beta-Si3N4 [P63/m], P on Si's site | r2SCAN with HSE06 band edges (remark: an unsure finite-size correction; the host's gap may be too narrow; this method missed its lab check) | trap level E_t − E_v (-1/-3): 5.04 eV | trap depth E_c − E_t (-1/-3): 0.73 eV
hexagonal GaN, Ti in an interstitial position (Tiᵢ), lowest formation energy configuration for each q | DD-r2SCAN (remark: not checked against measurements) | trap level E_t − E_v (+3/+2): 2.04 eV | rate of change with pressure of E_T − E_V for the (+3/+2) level: -12 meV/GPa | pressure coefficient of the energy separation from the (+3/+2) level up to the CBM: 49 meV/GPa
wurtzite AlN [#186], substitutional Pd on the Al site (Pd_{Al}), lowest formation energy configuration for each q | r2SCAN (remark: not checked against measurements) | trap level E_t − E_v (+1/0): 0.78 eV | rate of change with pressure of E_T − E_V for the (+1/0) level: 10 meV/GPa | pressure coefficient of the energy separation from the (+1/0) level up to the CBM: 33 meV/GPa
fluorite CaF₂, Zn in an interstitial position (Znᵢ) | DD-RSH-CAM (remark: a lower state may be missing; the host's gap may be too wide; this method missed its lab check) | trap level E_t − E_v (+2/0): 9.41 eV | trap depth E_c − E_t (+2/0): 3.93 eV | trap level E_t − E_v (0/-2): 11.46 eV | trap depth E_c − E_t (0/-2): 1.88 eV
zinc-blende SiGe [#216], Ge-site vacancy (V_{Ge}), ordered compound, not a random alloy, M_tot(q = 0) = 0 μB, M_tot(q = -1) = 1 μB | HISS (remark: the same atoms are lower as another defect; the spin is unsure; this method missed its lab check) | trap level E_t − E_v (0/-1): 0.66 eV | trap depth E_c − E_t (0/-1): 0.69 eV
cubic Y2O3 [Ia-3], C on Y's site, on the 24d site with 6 O neighbours at a mean 2.28 Å | r2SCAN with HSE06 band edges (remark: a charge may not be stable; the host's gap may be too narrow; this method missed its lab check) | trap level E_t − E_v (-1/-2): 5.03 eV | trap depth E_c − E_t (-1/-2): 0.62 eV
Fe on Mo's site in free-standing monolayer 2H-MoS2 | r2SCAN+rVV10 (remark: such values missed their lab check) | trap level E_t − E_v (+2/+1): -0.52 eV | trap depth E_c − E_t (+2/+1): 2.29 eV | position of the +2/+1 defect transition level relative to E_vac: -6.68 eV | trap level E_t − E_v (+1/0): 0.38 eV | trap depth E_c − E_t (+1/0): 1.39 eV | position of the +1/0 defect transition level relative to E_vac: -5.78 eV
beryllium atom replacing tin in a free-standing 1T-SnS₂ monolayer | r2SCAN+rVV10+SOC (remark: the same atoms are lower as another defect; such values missed their lab check) | trap level E_t − E_v (+2/+1): 0.34 eV | trap depth E_c − E_t (+2/+1): 1.62 eV | position of the +2/+1 defect transition level relative to E_vac: -6.77 eV | trap level E_t − E_v (+1/0): 0.52 eV | trap depth E_c − E_t (+1/0): 1.44 eV | position of the +1/0 defect transition level relative to E_vac: -6.59 eV
ZnInGaO₄ [#160], substitutional Sr on the Ga site (Sr_{Ga}) | HSE06 (remark: the host's gap may be too narrow; not checked against measurements) | trap level E_t − E_v (0/-1): 0.74 eV | trap depth E_c − E_t (0/-1): 2.30 eV
α-quartz SiO₂, substitutional Sb on the Si site (Sb_{Si}), net spin moment: 1 μB for charge 0, 0 μB for charge -1, metastable defect configuration for charge 0 | HSE06 | trap level E_t − E_v (0/-1): 4.12 eV | trap depth E_c − E_t (0/-1): 3.70 eV
cubic ZnTe, Si in an interstitial position (Siᵢ) | r2SCAN+rVV10 with HSE06 band edges (remark: a lower state may be missing; spin-orbit coupling matters here, and is left out; a charge may not be stable) | trap level E_t − E_v (0/-1): 1.70 eV | trap depth E_c − E_t (0/-1): 0.63 eV | trap level E_t − E_v (-1/-2): 1.88 eV | trap depth E_c − E_t (-1/-2): 0.44 eV
rhombohedral BaTiO₃ [#160], substitutional As on the O site (As_{O}) | DD-RSH-CAM (remark: an unsure finite-size correction; this method missed its lab check) | trap level E_t − E_v (+5/+3): 2.45 eV | trap depth E_c − E_t (+5/+3): 2.85 eV
an extra Ni atom in amorphous Al2O3, mean over cells' lowest sites | PBEsol on r2SCAN geometries (remark: not checked against measurements; a learned potential made the glass; this method may prefer other sites; charge or spin leaves the guest in some cells; inside a band) | trap level E_t − E_v (+3/+2): -0.43 eV
In₄AsP₃ [#215], Ti in an interstitial position (Tiᵢ), ordered alloy | r2SCAN+rVV10 with HSE06 band edges (remark: a lower state may be missing; less sure for a partly filled d or f shell) | trap level E_t − E_v (+2/+1): 0.97 eV | trap depth E_c − E_t (+2/+1): 0.17 eV
hafnon (HfSiO₄), P–vacancy complex (P_{Si}–V_{O}), lowest formation energy configuration for each q | r2SCAN (remark: not checked against measurements) | trap level E_t − E_v (-1/-3): 4.95 eV | rate of change with pressure of E_T − E_V for the (-1/-3) level: 24 meV/GPa | pressure coefficient of the energy separation from the (-1/-3) level up to the CBM: 1 meV/GPa
isolated nickel adatom on an unsupported 2H-MoSe₂ monolayer | rev-vdW-DF2 (remark: such values missed their lab check) | trap level E_t − E_v (+1/0): -0.25 eV | trap depth E_c − E_t (+1/0): 1.74 eV | position of the +1/0 defect transition level relative to E_vac: -5.78 eV
hydrogen interstitial embedded in the layer of an unsupported 2H-WS₂ monolayer | dielectric-dependent range-separated hybrid r2SCAN (remark: the same atoms are lower as another defect; such values missed their lab check) | trap level E_t − E_v (+1/0): 1.87 eV | trap depth E_c − E_t (+1/0): 1.05 eV | position of the +1/0 defect transition level relative to E_vac: -4.56 eV
bixbyite In₂O₃, Al–N complex (Al_{In}–N_{O}), lowest formation energy configuration for each q | DD-r2SCAN (remark: not checked against measurements) | trap level E_t − E_v (+2/+1): 2.34 eV | rate of change with pressure of E_T − E_V for the (+2/+1) level: -41 meV/GPa | pressure coefficient of the energy separation from the (+2/+1) level up to the CBM: 77 meV/GPa
diamond cubic Si [#227], Rh in an interstitial position (Rhᵢ), total magnetic moment 2 μB for q = +1 and 1 μB for q = 0 | HISS (remark: this method missed its lab check) | trap level E_t − E_v (+1/0): 0.36 eV | trap depth E_c − E_t (+1/0): 1.06 eV
GaAl₇N₈ [#8], Ta in an interstitial position (Taᵢ), ordered alloy | DD-RSH-CAM (remark: a lower state may be missing; spin-orbit coupling matters here, and is left out; less sure for a partly filled d or f shell; this method missed its lab check) | trap level E_t − E_v (+3/+2): 3.47 eV | trap depth E_c − E_t (+3/+2): 2.52 eV | trap level E_t − E_v (+2/+1): 3.89 eV | trap depth E_c − E_t (+2/+1): 2.10 eV
tetragonal PbTiO3 [P4mm], interstitial C | G0W0 from r2SCAN + r2SCAN relaxation energies (remark: a lower state may be missing; the host's gap is unsure; not converged with the cell's size; not checked against measurements) | trap level E_t − E_v (0/-1): 2.60 eV | trap level E_t − E_v (-1/-2): 2.67 eV
extra Ru atom in amorphous fluorosilicate glass (SiOF) with 7% F, averaged over cells with only the lowest-energy site of each counted | r2SCAN+rVV10 on r2SCAN geometries (remark: not checked against measurements; the glass is a bond-switching model; inside a band) | trap level E_t − E_v (+3/+2): -1.17 eV
Mo_Te + V_Te pair on opposite faces of a free-standing 2H-MoTe₂ monolayer | r2SCAN+rVV10+SOC (remark: such values missed their lab check) | trap level E_t − E_v (+2/+1): -0.63 eV | trap depth E_c − E_t (+2/+1): 1.67 eV | position of the +2/+1 defect transition level relative to E_vac: -5.58 eV | trap level E_t − E_v (+1/0): 0.03 eV | trap depth E_c − E_t (+1/0): 1.00 eV | position of the +1/0 defect transition level relative to E_vac: -4.91 eV
wurtzite CdSe [P63mc], interstitial N | DD-RSH-CAM (remark: a lower state may be missing; spin-orbit coupling matters here, and is left out; this method missed its lab check) | trap level E_t − E_v (+1/0): 1.22 eV | trap depth E_c − E_t (+1/0): 0.88 eV